Calculated properties

When a surface Al atom (bonded to 3 F, and to Cl of the adsorbate; 0.4 Å above the adsorbate-free surface's top heavy atom) beside reacted HfCl4 (split into Cl3Hf (on F) and Cl (on Al)) on fluorinated α-Al2O3(1-102) (terminal F 8.2 per nm², bridging F 8.2 per nm²) (coverage 0.82 per nm²) is calculated with r2SCAN ΔSCF on r2SCAN+rVV10 geometries (remark: its lab check passed, but had no case like this; the surface is metastable, as it has a lower form; its calibration, in a metal, may not carry over; other products may be lower), the Al 2p3/2 binding energy (referenced to the vacuum level of the adsorbate-free surface, calibrated to one measured line) is 84.85 eV.
When a surface Al atom (bonded to 7 Al, and to N and O of the adsorbate; 0.3 Å above the adsorbate-free surface's top heavy atom) beside reacted NO (split into N (on Al) and O (on Al)) on bare Al(111) (coverage 0.91 per nm²) is calculated with PBEsol ΔSCF on r2SCAN+rVV10 geometries (remark: its lab check passed, but had no case like this; other products may be lower), the Al 2p3/2 core-level binding energy relative to EF (calibrated against one experimental peak) is 73.15 eV and the XPS chemical shift of Al 2p3/2 from the substrate component is 0.51 eV.
When an Al atom (bonded to 3 Cl, and to 2 O of the surface) of intact adsorbed AlCl3 on clean monoclinic HfO2(001) surface (coverage 0.95 per nm²) is calculated with PBEsol ΔSCF on r2SCAN+rVV10 geometries (remark: its lab check passed, but had no case like this; the surface is metastable, as it has a lower form; its calibration, in a metal, may not carry over; at best metastable, as a reacted form is lower), the Al 2p3/2 binding energy (referenced to the vacuum level of the adsorbate-free surface, calibrated to one measured line) is 79.57 eV.
When a surface Al atom (bonded to 3 N, and to O of the adsorbate; 0.1 Å above the adsorbate-free surface's top heavy atom) beside intact adsorbed hexafluoroacetylacetone (enol) on clean AlN(10-10) slab (coverage 1.08 per nm²) is calculated with PBEsol ΔSCF on r2SCAN+rVV10 geometries (remark: its lab check passed, but had no case like this; its calibration, in a metal, may not carry over; at best metastable, as a reacted form is lower), the Al 2p3/2 binding energy (referenced to the vacuum level of the adsorbate-free surface, calibrated to one measured line) is 78.48 eV.